Rb4HCl3 (Cmmm, #65), at a pressure of 4 GPa | DFT (r2SCAN) | lowest optical-branch frequency at the BZ center (negative for an imaginary mode) 23.98 cm-1 | direction-averaged optical dielectric constant 2.498 | n_avg (long-wavelength limit, mean over directions) 1.581